At the LDA level, the (001) surface of Ca2MgO3 (space group Immm) (19.5 Å film) shows an E_vac − E_VBM of 3.8 eV.
At the PBEsol level, B substituting for O in anti-CdI2-type Ti2O (space group P-3m1) (1 in 9) shows a DOS within ~0.4 eV of EF of 0.581 states/eV per atom.
According to rev-vdW-DF2, an In-for-Ge substitution (8-fold site) in PdNi5PtGe4 (space group No. 156) (1 out of 12) has a DOS within ~0.4 eV of EF of 0.541 states/eV per atom.
According to r2SCAN, a neutral vacancy on the La sublattice in La2Rh4AgSb3 (space group No. 115) (30-atom host supercell) has a DOS within ~0.4 eV of EF of 0.603 states/eV per atom.
According to r2SCAN-L, ordered Zr1.5Ti1.5TaSi4 (space group No. 6) has a DOS within ~0.4 eV of EF of 0.482 states/eV per atom.
According to r2SCAN, a neutral vacancy on the La sublattice in LaAg3Zn2 (space group No. 191) (36-atom host supercell) has a DOS within ~0.4 eV of EF of 0.510 states/eV per atom.
At the HSE12 level, the (110) MgV2Rh3 surface (space group No. 123) (thickness t = 8.0 Å) (remark: doubtful: it includes the strain energy of another functional's geometry) shows a specific surface energy of 2.0 J m⁻².
According to r2SCAN, the neutral O self-interstitial in BaMnS2O8 (space group No. 150) (36-atom supercell, elemental reference states) has a formation enthalpy of 2.2 eV.